Calculated properties

DFT-r2SCAN run on orthorhombic Mo2MnVPt4 (Cmmm), lattice fixed to that of Ta2MnVPt4 (remark: doubtful; without LO-TO splitting) finished: top zone-centre optical mode = 255 cm^-1
DFT-PBEsol run on RbY2InS4 (P-6m2), +2% biaxial strain in the (11-20) plane, other dimensions held (remark: without LO-TO splitting) finished: top zone-centre optical mode = 297 cm^-1
MACE-MPA-0 (machine-learned potential) run on orthorhombic Ta3W2Ru (Cmm2) (remark: without LO-TO splitting) finished: top zone-centre optical mode = 177 cm^-1
DFT-PBEsol run on tetragonal BeZnGe2As4 (I-4) (remark: without LO-TO splitting) finished: top zone-centre optical mode = 517 cm^-1